Calculated properties

Crystal & Space group & Case & Method & Mass-weighted displacement ΔQ between the charge states (+1/0) [amu^½ Å] & Largest displacement of an atom between the charge states (+1/0) [Å] \\
\hline
β-Si$_{3}$N$_{4}$ & - & nitrogen self-interstitial, net magnetization 0 μB (q = +1), 1 μB (q = 0) & HSE06 & 1.15 & 0.12 \\
monoclinic HfO$_{2}$ & P2$_{1}$/c & interstitial nitrogen, μ$_{tot}$(q = +1) = 0 μB, μ$_{tot}$(q = 0) = 1 μB, q = +1 in a metastable atomic configuration & DD-r2SCAN & 7.05 & 0.93 \\